DFT results

Formula  Space group  Case  Functional  Result
Ga3ScAl2N6  P31m  (10-10) face, film 14.5 angstroms in thickness  HSEsol  theoretical bandgap 3.58 eV
RuIr2  P-3m1  (0001) surface, 6.7 Å film  DFT-PBEsol  electron work function 5.32 eV